According to transition-state theory on optB88-vdW//r2SCAN+rVV10 (no better than guessing on published processes), the initial uptake of TaCl5 after the inhibitor aniline (100 Pa; a full layer wherever it stays) on clean (110) surface of molybdenum in comparison with amorphous SiO$_{2}$ bearing 4.1 OH per square nanometer (p$_{precursor}$ = 10 Pa) (remark: r2SCAN+rVV10 missed its lab check on sticking probabilities; first steps on ideal surfaces, not a film's selectivity; one patch of a glass that a learned potential made; the slab has a lower form; this approach missed its lab check on selectivity) has a log10 of the Mo(110)/SiO$_{2}$ uptake rate ratio at 250 °C of -5.8, a log10 of the Mo(110)/SiO$_{2}$ uptake rate ratio at 400 °C of -5.5 and a log10 of the Mo(110)/SiO$_{2}$ uptake rate ratio at 550 °C of -5.1.